O overlayer of adatoms on Si-terminated Mo5Si3(110), surface cell area 1.01 nm² by rev-vdW-DF2 (remark: the surface itself rearranges; lies above a mixture of thinner and denser layers in rev-vdW-DF2) -> work function at an adsorbate density of 13.9 nm⁻² 5.70 eV, mean net charge per adsorbate from Bader analysis, coverage 13.9 per nm² -1.48 e, work function at an adsorbate density of 15.9 nm⁻² 5.53 eV, mean net charge per adsorbate from Bader analysis, coverage 15.9 per nm² -1.48 e
gas-phase reaction SiCl4(PMe3) → SiCl4 + PMe3 by r²SCAN-D4//PBE0-D3(BJ) (remark: not checked against measurements) -> ΔH_diss(298 K) of the bond 22.7 kJ mol⁻¹
gaseous GeCl4, name: germanium tetrachloride by PBE0-D3(BJ)//ωB97X-D3(BJ) -> ionization energy without geometry relaxation 11.54 eV
lanthanum-doped wurtzite GaN (4.17% of cation sites), cell and ions relaxed to zero stress, single Ga46La2N48 SQS cell by DFT-PBEsol (remark: not checked against measurements) -> cell length a 3.215 Å, unit-cell dimension along the c axis 5.227 Å
Ruddlesden-Popper-type Sr3Ti2O7, (001) film clamped to the lattice of SrVO3, space group Ccce by DD-PBE0 on r²SCAN+rVV10 geometries (remark: not checked against measurements) -> calculated band gap Eg 3.75 eV
non-crystalline Ga-Zn oxide of metal composition Ga:Zn = 5:1, O atom (bonded to 2 Ga and 2 Zn; to 2 Ga and 1 Zn without the defect; 3.70 Å from the defect) at an O vacancy holding one H (charge -1; as H on metal; the missing O was bonded to 2 Ga and 1 Zn; nearest metals Ga at 1.2 Å, Ga at 1.8 Å, Zn at 2.5 Å, Ga at 3.3 Å and Ga at 3.3 Å) by DFT-r2SCAN (remark: such values missed their lab check; a learned potential made the glass; metals trap two of the electrons, and in HSE06 such forms are almost never as stable as charge +1) -> oxygen-17 quadrupolar coupling C_Q -2.33 MHz, quadrupole asymmetry parameter η 0.71
CHNH2_ads → CNH2_ads + H_ads on silicon-terminated tetragonal WSi2(112) by harmonic transition-state theory on r²SCAN+rVV10//rev-vdW-DF2 (remark: the same calculation in rev-vdW-DF2 missed its lab check on barriers) -> common logarithm of the rate constant of the back reaction in s⁻¹ per site, at 300 °C and unit coverages 2.6
bare Mo(110), C atom (bonded to 2 F and C, and to Mo of the surface) of intact adsorbed hexafluorobutadiene, coverage 0.89 per nm² by r²SCAN ΔSCF on r²SCAN+rVV10 geometries (remark: not checked against measurements; at best metastable, as a reacted form is lower) -> C 1s core-level shift (CLS) referenced to C with 2 F and one C as neighbors in the free C4F6 molecule, with the surface's pre-adsorption work function added -3.92 eV, C 1s BE shift due to initial-state effects (reference: C attached to 2 F and one other C in an isolated C4F6 molecule, after addition of the work function of the surface without adsorbate) -0.86 eV, ΔBE_final-state(C 1s) relative to C bonded to 2 F and C in C4F6(g) after adding Φ of the adsorbate-free surface -3.06 eV
layered hexagonal (held flat) AlN with Lu on 16.7% of the cation sites, clamped to the wurtzite phase's (0001) plane at -2% biaxial strain, one quasi-random Al40Lu8N48 cell by HSE06 on r²SCAN+rVV10 geometries (remark: not checked against measurements) -> energy relative to the wurtzite film 537.9 meV per formula unit
L12 Al3Lu(111) with one adsorbed H atom per cell, 120 Å² surface cell by PBEsol + Boltzmann transport (remark: the same calculation in r2SCAN missed its lab check on pure metals) -> non-specularity 1 − p of electron scattering (0 if specular) 0.596, Δρ·d per surface, thick-film limit 12.63 μΩ cm nm, diffuse scattering cross section per defect -3.2 Å², rise in ρd above the clean-surface value, normalised to one defect per nm² -0.68 μΩ cm nm
alpha-aluminum trifluoride (R-3c), molybdenum replacing aluminum (Mo_Al) by DFT-HSE06 -> Mo–F nearest-neighbour bond length for charge +3 1.81 Å, displacement of Mo from the lattice site in charge state +3 0.00 Å, Mo–F nearest-neighbour bond length for charge +2 1.84 Å, displacement of Mo from the lattice site in charge state +2 0.00 Å, Mo–F nearest-neighbour bond length for charge +1 1.93 Å, displacement of Mo from the lattice site in charge state +1 0.00 Å
β-Si3N4(0001) surface terminated with 6.0 OH nm⁻² and 6.0 NH nm⁻², reaction O-H* + Hf(NMe2)4 → O-Hf(NMe2)3* + HNMe2 (Hf(NMe2)4 = tetrakis(dimethylamido)hafnium) at a full inhibitor layer of (dimethylamino)trimethylsilane (bound by SiMe3(NMe2) + H* → SiC3H9* + C2H7N; 2.0 per nm²), less one molecule per cell,, 1.50 nm² supercell by HSE06-D3(BJ)//r²SCAN+rVV10 (remark: not checked against measurements; from a constrained structure, not a true saddle; the slab has a lower form) -> ETS relative to the separated reactants -1.21 eV, ETS − EIS, with the adsorbed state as initial state (IS) 0.15 eV, change in transition-state energy due to the inhibitor (inhibited − uninhibited, most favorable site on each) -0.20 eV
F dopant at the O site of amorphous In-Ga-O with cation ratio In:Ga = 2:1, Fermi level at the CB minimum, reservoirs ½F2 and ½O2 by HISS (remark: a learned potential made the glass; not checked against measurements; some of its traps are shallow in r2SCAN, and may ionise in a larger cell) -> standard deviation of the formation energy over sites, charge state -1 0.62 eV
(100) face of silicon in the 2×1 reconstruction, with each dimer passivated by one NH2 and one H and NH2 confined to one side of the row, etch step (*Si)2(*SiH)Si(NH2) + HF(g) + H2O(g) → (*Si)(*SiH)SiF(NH2) + *SiH + H2O(g) (HF breaking the Si-Si back bond, with H2O as the proton's relay), 1.18 nm² surface cell by r²SCAN+rVV10 -> outward dipole moment of the cell at the TS relative to the unreacted surface -0.16 e Å, Hirshfeld atomic charge q(F) of the reacting atom at the TS -0.30 e, Hirshfeld atomic charge q(O) of the reacting atom at the TS -0.23 e, Δμ per cell along the outward normal (final minus initial surface, any gaseous product removed) 0.00 e Å
Ru2Al3 (I4/mmm), nitrogen in an interstitial position (N_i), energetically preferred site, N with 2 Al and 4 Ru neighbors by DFT-r2SCAN -> partial charge on nitrogen from Bader analysis -1.72 e, nitrogen atomic volume V from Bader partitioning 9.9 Å3
amorphous Al2O3 with 7.2 OH/nm², reaction [C5H7O2]* + HfCl4 → Cl* + [C5H7O2]HfCl3* at a full inhibitor layer of acetylacetone (enol) (bound by Hacac + OH* → C5H7O2* + H2O; 3.6 per nm²), surface cell area 1.11 nm², p = 10 Pa by transition-state theory on optB88-vdW//r²SCAN+rVV10 (remark: not checked against measurements; a product has no bond to the surface, and might desorb; an unconfirmed saddle; one patch of a glass that a learned potential made; the slab has a lower form; with estimated vibrations) -> log10(k_−1/s⁻¹) for the reverse step at 250 °C -3.1